{"compound": "Nb2O5", "space_group": "P2_12_12_1, No. 19", "system": "neutral V_O center, site 4a at 0.14 0.61 0.39, O-rich", "method": "DFT-r2SCAN", "formation energy before relaxation [eV]": 5.45, "change in total magnetic moment [μ_B]": 0.0}
{"compound": "Ru2Ca4O9", "space_group": "P2_1/c, No. 14", "system": "neutral V_Ru center, site 4e at 0.17 0.5 0.17, Ru-rich", "method": "DFT-r2SCAN", "formation energy before relaxation [eV]": 11.46, "change in total magnetic moment [μ_B]": 2}
{"compound": "Cs4ICl3", "space_group": "Cmmm, No. 65", "system": "neutral V_Cs center, site 4g at 0.23 0 0, Cs-rich", "method": "r2SCAN+rVV10", "formation energy before relaxation [eV]": 5.34, "change in total magnetic moment [μ_B]": 1}
{"compound": "CsCl-type GaNi", "system": "neutral V_Ga center, Ga-rich", "method": "DFT-r2SCAN", "remark": "ends as Ni on Ga's site beside a vacancy of Ni", "formation energy before relaxation [eV]": 1.54, "change in total magnetic moment [μ_B]": 0.0}
{"compound": "TiSrO3", "space_group": "P4mm, No. 99", "system": "neutral V_Sr center, Sr-rich", "method": "DFT-r2SCAN", "formation energy before relaxation [eV]": 10.35, "change in total magnetic moment [μ_B]": 0.0}
{"compound": "IrCuCa3O6", "space_group": "C2/c, No. 15", "system": "neutral V_Ca center, site 8f at 0.19 0.42 0.38, Ca-rich", "method": "DFT-r2SCAN", "formation energy before relaxation [eV]": 7.27, "change in total magnetic moment [μ_B]": 0.0}
{"compound": "GaMg", "space_group": "I4_1/a, No. 88", "system": "neutral V_Mg center, Mg-rich", "method": "DFT-r2SCAN", "formation energy before relaxation [eV]": 1.05}
{"compound": "Pb3AgZr5", "space_group": "P6_3/mcm, No. 193", "system": "neutral V_Zr center, site 6g at 0.28 0 0.25, Zr-rich", "method": "DFT-r2SCAN", "formation energy before relaxation [eV]": 1.95, "change in total magnetic moment [μ_B]": 0.2}
{"compound": "AgMg3Ba2Ge4", "space_group": "P-4m2, No. 115", "system": "neutral V_Ba center, Ba-rich", "method": "DFT-r2SCAN", "formation energy before relaxation [eV]": 4.12, "change in total magnetic moment [μ_B]": 0.0}
{"compound": "Bi2Zn2Ba2O", "space_group": "P6_3/mmc, No. 194", "system": "neutral V_Ba center, site 2a at 0 0 0, Ba-rich", "method": "r2SCAN+rVV10", "formation energy before relaxation [eV]": 3.94}
{"compound": "Tl7Ag36Te22", "space_group": "Fm-3m", "system": "neutral Ag vacancy, site 96k at 0.13 0.13 0.26, Ag-rich", "method": "r2SCAN+rVV10", "formation energy before relaxation [eV]": 0.61, "change in total magnetic moment [μ_B]": 0.0}
{"compound": "trigonal NbLiO3", "system": "neutral V_Nb center, Nb-rich", "method": "DFT-r2SCAN", "formation energy before relaxation [eV]": 19.61, "change in total magnetic moment [μ_B]": 1}